[EAM (force field)] L12 CuPt₃ (Pm-3m): highest Γ-point phonon frequency of the simulation cell = 203.2 cm⁻¹